DFT results

* ordered Sr0.5Ca0.5Mg2Al2N4 [P1, triclinic], (001) biaxial strain, ε = +2.25%: DFT-HSE06 maximum first-shell bond length around strontium 2.937 Å, ε_⊥ (normal to the (001) plane) -1.253 %
* SrPd5Ge2 [Immm], +3.6% biaxial strain in the (001) plane: DFT-r2SCAN maximum first-shell bond length around strontium 4.124 Å, ε_⊥ (normal to the (001) plane) -3.567 %
* SrMoW5S8 [P1, triclinic], P = 5 GPa: DFT-r2SCAN maximum first-shell bond length around strontium 3.061 Å, dilatation ΔV/V -6.244 %